Calculated properties

According to r2SCAN, Si at the Σ13 (431)[-111] symmetric tilt grain boundary in bcc Mo (substituting for Mo 2.9 Å from the boundary plane, one solute atom per 1.01 nm²) (remark: this method missed its lab check) has a solute binding energy relative to a substitutional site in bulk Mo, negative if bound of -0.08 eV.